Calculated properties

methylated amorphous SiO2 (a model of SiOCH), with 2.8 Si-CH3 and 1.4 OH per nm², carrying the product of O-H* + Ru(dmbd)(CO)3 → O-Ru(CO)3(dmbd·H)*, reaction Ru(CO)3(dmbd·H)* + H2 → Ru(CO)2(dmbd·H)(H2)* + CO, 1.45 nm² cell, gas at 10 Pa / transition-state theory on optB88-vdW//r2SCAN+rVV10 (remark: not checked against measurements; one patch of a glass that a learned potential made; the ligand could probably leave far faster unaided; the saddle may be that of another motion; the slab may have a lower form; with estimated vibrations) / log10 of the rate constant of the reaction from the adsorbed state in s⁻¹ (250 °C): -1.9
a-Si3N4 slab terminated by NH2 (4.3 nm⁻²) and NH (4.3 nm⁻²), reaction N-H* + HfCl4 → N-HfCl3* + HCl at a full inhibitor layer of 1,2-ethanedithiol (bound by ethanedithiol + NH2* → C2H5S2* + NH3; 3.4 per nm²), less one molecule per cell,, 1.16 nm² cell, gas at 10 Pa / transition-state theory on ωB97M-V//r2SCAN+rVV10 (remark: not checked against measurements; a lower path may exist; an unconfirmed saddle; its edge-sharing tetrahedra may be unusually reactive; one patch of a glass that a learned potential made; the reference layer relaxed to a lower form; the slab has a lower form; with estimated vibrations) / log10 of the rate constant of the reaction from the adsorbed state in s⁻¹ (250 °C): -4.8